DFT results

Calculations on MoO2Cl2 adsorbed on a full inhibitor layer of butanethiol (bound by BuSH → C4H9S* + ½ H2; 6.1 per nm²) on clean W(110) surface (supercell area 1.48 nm², p_gas = 10 Pa) with transition-state theory on r2SCAN+rVV10 (remark: not checked against measurements; it binds more strongly between the inhibitors; rates may be too high at low temperature; the adsorbed precursor is ionized, so this holds only at about one per cell; with estimated vibrations) yield a log10(θ) at adsorption-desorption equilibrium for the intact molecule, 400 °C, reactions ignored of -7.8.

Calculations on H2 adsorbed on a-TiO2 at 4.1 OH nm⁻² with surface-bound O-Ru(C6H6)(chd·H)* from the Ru(C6H6)(chd) + O-H* step that moves H onto chd (1.46 nm² surface unit cell) with optB88-vdW//r2SCAN+rVV10 (remark: not checked against measurements; one patch of a glass that a learned potential made) yield an adsorption energy for molecular (undissociated) adsorption, negative if favourable of -0.13 eV.

With transition-state theory on rev-vdW-DF2//r2SCAN+rVV10, we obtain for the reaction O-H* + MoCl5 → O-MoCl4* + HCl at a full inhibitor layer of bis(dimethylamino)dimethylsilane (bound by SiMe2(NMe2)2 + H* → SiC4H12N* + C2H7N; 1.7 per nm²), less one molecule per cell, on a-HfO2 slab with 6.7 surface OH per nm² (supercell area 1.19 nm², p_gas = 10 Pa) (remark: not checked against measurements; an unconfirmed saddle; its electronic state is in doubt; one patch of a glass that a learned potential made; with estimated vibrations) a log10 of net reaction events per site per second at 250 °C, disregarding competing reactions of 4.1, a log10 of net reaction events per site per second at 400 °C, disregarding competing reactions of 4.1 and a log10 of net reaction events per site per second at 550 °C, disregarding competing reactions of 4.0.

Calculations on the reaction O-[C3H9Si]* + WF6 → O-WF5* + [C3H9Si]F at a full inhibitor layer of (dimethylamino)trimethylsilane (bound by SiMe3(NMe2) + H* → SiC3H9* + C2H7N; 2.7 per nm²), less one molecule per cell, on a-Al2O3 slab with 7.2 surface OH per nm² (1.11 nm² surface unit cell) with rev-vdW-DF2//r2SCAN+rVV10 (remark: not checked against measurements; one patch of a glass that a learned potential made; the slab has a lower form) yield a reaction energy from the separated reactants to the separated products of -0.96 eV.

With transition-state theory on optB88-vdW//r2SCAN+rVV10, we obtain for the reaction [C6H4FN]H* + Ru(EtCp)2 → [C6H4FN]Ru(EtCp)* + EtCpH (Ru(EtCp)2 = bis(ethylcyclopentadienyl)ruthenium) at a full inhibitor layer of FC6H4NH2 (bound by FC6H4NH2 → C6H5NF* + ½ H2; 2.5 per nm²) on clean Ru(0001) surface (supercell area 1.57 nm², p_gas = 10 Pa) (remark: not checked against measurements; with estimated vibrations) a log10 of net reaction events per site per second at 150 °C, disregarding competing reactions of -16.7, a log10 of net reaction events per site per second at 250 °C, disregarding competing reactions of -13.8 and a log10 of net reaction events per site per second at 350 °C, disregarding competing reactions of -11.8.

With transition-state theory on optB88-vdW//r2SCAN+rVV10, we obtain for the reaction Co(iPr-amd)2 → C16H33CoN4* + H* (by C-H scission, with the H going to the surface's N; Co(iPr-amd)2 = bis(N,N'-diisopropylacetamidinato)cobalt) on clean (100) surface of TiN (supercell area 1.78 nm², p_gas = 10 Pa) (remark: r2SCAN+rVV10 missed its lab check on sticking probabilities; the adsorbed molecule has a nearly broken bond; the product can fall back, so it assumes a further step that takes 1 s) a log10 of net reaction events per site per second at 150 °C, disregarding competing reactions of -14.9, a log10 of net reaction events per site per second at 250 °C, disregarding competing reactions of -12.4, a log10 of net reaction events per site per second at 350 °C, disregarding competing reactions of -10.7 and a log10 of net reaction events per site per second at 450 °C, disregarding competing reactions of -9.4.

With transition-state theory on r2SCAN+rVV10, we obtain for the reaction [C4H10O3Si]H* + Ru(EtCp)2 → [C4H10O3Si]Ru(EtCp)* + EtCpH (Ru(EtCp)2 = bis(ethylcyclopentadienyl)ruthenium) at a full inhibitor layer of butyltrihydroxysilane (bound by Si(nBu)(OH)3 + NH2* → SiC4H11O3* + NH3; 3.4 per nm²) on amorphous Si3N4 with 4.3×10¹⁴ cm⁻² NH2 and 4.3×10¹⁴ cm⁻² NH (supercell area 1.16 nm², p_gas = 10 Pa) (remark: not checked against measurements; its edge-sharing tetrahedra may be unusually reactive; one patch of a glass that a learned potential made; the slab has a lower form; with estimated vibrations) a log10 k_des (k_des in s⁻¹) for the gaseous product at 250 °C of 10.6.

With transition-state theory on rev-vdW-DF2//r2SCAN+rVV10, we obtain for the reaction [C2H5O]* + MoO2Cl2 → Cl* + [C2H5O]MoO2Cl at a full inhibitor layer of ethanol (bound by EtOH + OH* → C2H5O* + H2O; 3.4 per nm²), less one molecule per cell, on amorphous MoO3 slab with a surface OH density of 4.1 per nm², modeling the native oxide on molybdenum (supercell area 1.46 nm², p_gas = 10 Pa) (remark: not checked against measurements; from a constrained structure, not a true saddle; in the adsorbed product the ligand only bridges to the surface; one patch of a glass that a learned potential made; the constraint may raise the top; the products lie above the transition state; with estimated vibrations) a log10 of the reverse rate constant in s⁻¹ at 400 °C of 10.6.

With transition-state theory on rev-vdW-DF2//r2SCAN+rVV10 (no better than guessing on published processes), we obtain for the initial uptake of (1,3-cyclohexadiene)(methylcyclopentadienyl)iridium with no inhibitor on bare Cu(111) versus methylated amorphous SiO2 (a model of SiOCH), with 2.8 Si-CH3 and 1.4 OH per nm² (precursor at 10 Pa) (remark: this method missed its lab check on sticking probabilities; first steps on ideal surfaces, not a film's selectivity; one patch of a glass that a learned potential made; the slab may have a lower form; this approach missed its lab check on selectivity) a log10[uptake rate on Cu(111) / uptake rate on SiOCH] at 150 °C of 7.4, a log10[uptake rate on Cu(111) / uptake rate on SiOCH] at 250 °C of 4.4 and a log10[uptake rate on Cu(111) / uptake rate on SiOCH] at 350 °C of 3.5.

With HSE06-D3(BJ)//r2SCAN+rVV10, we obtain for the reaction [C6H6N]* + Ru(tmm)(CO)3 → [C6H6N]Ru(tmm)(CO)2* + CO (Ru(tmm)(CO)3 = tricarbonyl(trimethylenemethane)ruthenium) at a full inhibitor layer of aniline (bound by aniline + OH* → C6H6N* + H2O; 4.3 per nm²), less one molecule per cell, on amorphous InGaZnO4 with 6.9 OH per nm² (1.16 nm² cell) (remark: not checked against measurements; a higher saddle may lie on the way; a spectator ligand has slipped on or left its metal; one patch of a glass that a learned potential made; the slab has a lower form) an apparent activation energy relative to the separated reactants of 2.65 eV and an E_a from the adsorbed state of 3.36 eV.

With r2SCAN+rVV10, we obtain for the reaction Si-H* + GeCl4 → Si-GeCl3* + HCl on (110)-oriented silicon terminated with one hydrogen per topmost surface atom (1.25 nm² surface unit cell) a d(Ge–Si) of the new bond in the product of 2.43 Å.

Calculations on the reaction O-H* + MoO2Cl2 → O-MoO2Cl* + HCl at a full inhibitor layer of trimethoxy(propyl)silane (bound by Si(nPr)(OMe)3 + H* → SiC5H13O2* + CH4O; 2.0 per nm²) on amorphous WO3 with 4.1 OH per nm² (a model of tungsten's native oxide) (1.46 nm² cell, gas at 10 Pa) with transition-state theory on HSE06-D3(BJ)//r2SCAN+rVV10 (remark: not checked against measurements; from a constrained structure, not a true saddle; one patch of a glass that a learned potential made; with estimated vibrations) yield an Arrhenius activation energy referenced to the adsorbed state at 400 °C of 1.02 eV, a log10 k_fwd (k_fwd in s⁻¹, adsorbed reactant) at 400 °C of 5.6 and a base-10 logarithm of the reactive sticking coefficient, 400 °C of -7.0.

With transition-state theory on rev-vdW-DF2//r2SCAN+rVV10, we obtain for the reaction Ru(tmm)(CO)3 → RuC7H6O3* (in which the surface's O-H bond parts; Ru(tmm)(CO)3 = tricarbonyl(trimethylenemethane)ruthenium) at a full inhibitor layer of aniline (bound by aniline + OH* → C6H6N* + H2O; 3.3 per nm²), less one molecule per cell, on hydroxylated hexagonal La2O3(0001), with 10.0 OH per nm² (1.20 nm² cell, gas at 10 Pa) (remark: not checked against measurements; other bonds change too; the product can fall back, so it assumes a further step that takes 1 s; the slab has a lower form; the surface has many forms, and lower ones may exist; with estimated vibrations) a log10 of net reaction events per site per second at 150 °C, disregarding competing reactions of -9.8, a log10 of net reaction events per site per second at 250 °C, disregarding competing reactions of -10.8 and a log10 of net reaction events per site per second at 350 °C, disregarding competing reactions of -11.5.

Calculations on bis(ethylcyclopentadienyl)ruthenium adsorbed on Ge(100)-(2×1), with one H on each dimer atom (1.28 nm² cell) with HSE06-D3(BJ)//r2SCAN+rVV10 (remark: not checked against measurements) yield an adsorption energy for molecular (undissociated) adsorption, negative if favourable of -0.85 eV.

Calculations on HfCl4 adsorbed on a full inhibitor layer of (dimethylamino)trimethylsilane (bound by SiMe3(NMe2) + H* → SiC3H9* + C2H7N; 3.3 per nm²), less one molecule per cell, on Si0.5Ge0.5(100), with OH on each dimer's Si and H on its Ge, on alternate sides of the row (1.22 nm² cell, gas at 10 Pa) with transition-state theory on optB88-vdW//r2SCAN+rVV10 (remark: not checked against measurements; one random arrangement of the alloy; with estimated vibrations) yield a log10(θ) at adsorption-desorption equilibrium for the intact molecule, 250 °C, reactions ignored of -2.8.

Calculations on the reaction Hf(NMe2)4 → C8H23HfN4* + H* (by C-H scission, on the surface's metal atoms; Hf(NMe2)4 = tetrakis(dimethylamido)hafnium) on clean c-TaN(100), distorted (supercell area 1.54 nm², p_gas = 10 Pa) with transition-state theory on r2SCAN+rVV10 (remark: this method missed its lab check on sticking probabilities; a structure isn't fully relaxed; includes a rearrangement of the surface; the ideal slab's distortion is peculiar to this cell) yield an Arrhenius activation energy referenced to the adsorbed state at 250 °C of 0.81 eV, a lg(A/s⁻¹) for the forward reaction of the adsorbed reactant, T = 250 °C of 11.3 and a log10 k_fwd (k_fwd in s⁻¹, adsorbed reactant) at 250 °C of 3.5.

With optB88-vdW//r2SCAN+rVV10, we obtain for the reaction [C8H18O3P]* + Mo(CO)6 → [C8H18O3P]Mo(CO)5* + CO at a full inhibitor layer of octylphosphonic acid (bound by OctPO3H2 → PC8H18O3* + ½ H2; 5.9 per nm²) on clean Mo(110) surface (1.54 nm² surface unit cell) (remark: not checked against measurements; from a constrained structure, not a true saddle) an apparent activation energy relative to the separated reactants of 11.79 eV and an E_a from the adsorbed state of 12.28 eV.

With transition-state theory on r2SCAN+rVV10, we obtain for the reaction Ru(tmm)(CO)3 → Ru(tmm)(CO)2* + CO* (Ru(tmm)(CO)3 = tricarbonyl(trimethylenemethane)ruthenium) at a full inhibitor layer of 1,3-dimethylimidazol-2-ylidene (bound by IMe → C5H7N2* + ½ H2; 3.4 per nm²) on clean Cu(111) surface (supercell area 1.48 nm², p_gas = 10 Pa) (remark: not checked against measurements; an unconfirmed saddle; with estimated vibrations) a lg(A/s⁻¹) for the forward reaction of the adsorbed reactant, T = 250 °C of 12.6, a log10 k_fwd (k_fwd in s⁻¹, adsorbed reactant) at 250 °C of -3.8, a log10 of the reverse rate constant in s⁻¹ at 250 °C of -3.1 and a base-10 logarithm of the reactive sticking coefficient, 250 °C of -17.8.

Calculations on the reaction Ru(dmpd)* + H2 → RuH(dmpd)* + H* (with that H on an atom that held the fragment) on amorphous Ta2O5 with 4.7 OH per nm², carrying the product of O-H* + Ru(dmpd)2 → O-Ru(dmpd)* + Hdmpd (1.27 nm² cell) with rev-vdW-DF2//r2SCAN+rVV10 (remark: not checked against measurements; a lower path may exist; an unconfirmed saddle; one patch of a glass that a learned potential made; the precursor's own reaction is doubtful; the slab has a lower form) yield an apparent activation energy relative to the separated reactants of 0.74 eV.

With transition-state theory on r2SCAN+rVV10, we obtain for bis(ethylcyclopentadienyl)ruthenium adsorbed on clean Rh(111) surface (0.99 nm² surface unit cell) (remark: crowded by its periodic images; r2SCAN+rVV10's magnetism here may be an artefact; the adsorbed molecule has a nearly broken bond) an E_a(molecular desorption, 250 °C) in the Arrhenius rate law of 2.69 eV, a log10 of the frequency factor for molecular desorption in s⁻¹ at 250 °C of 18.5, a log10[k_des,mol (s⁻¹)] at 150 °C of -13.6, a log10[k_des,mol (s⁻¹)] at 250 °C of -7.4, a log10[k_des,mol (s⁻¹)] at 350 °C of -3.3 and a log10[k_des,mol (s⁻¹)] at 450 °C of -0.3.

Calculations on the reaction O-[C3H9Si]* + Ta(NtBu)(NMe2)3 → O-Ta(NtBu)(NMe2)2* + [C3H9Si]NMe2 (Ta(NtBu)(NMe2)3 = (tert-butylimido)tris(dimethylamido)tantalum) at a full inhibitor layer of (dimethylamino)trimethylsilane (bound by SiMe3(NMe2) + H* → SiC3H9* + C2H7N; 2.8 per nm²), less one molecule per cell, on a-SiO2 slab with 4.1 surface OH per nm² (supercell area 1.45 nm², p_gas = 10 Pa) with transition-state theory on ωB97M-V//r2SCAN+rVV10 (remark: not checked against measurements; from a constrained structure, not a true saddle; one patch of a glass that a learned potential made; the slab has a lower form; the true top may be higher; with estimated vibrations) yield a log10 of net reaction events per site per second at 150 °C, disregarding competing reactions of -13.5, a log10 of net reaction events per site per second at 250 °C, disregarding competing reactions of -11.6 and a log10 of net reaction events per site per second at 350 °C, disregarding competing reactions of -10.3.

With r2SCAN+rVV10, we obtain for MoO2Cl2 adsorbed on a full inhibitor layer of (dimethylamino)trimethylsilane (bound by SiMe3(NMe2) → SiC5H14N* + ½ H2; 2.0 per nm²), less one molecule per cell, on bare tetragonal W2N(001), of the β-Mo2N type (1.46 nm² cell) (remark: not checked against measurements; a better pose may have been missed; its electronic state is in doubt; the slab has a lower form) an adsorption energy for molecular (undissociated) adsorption, negative if favourable of -6.07 eV.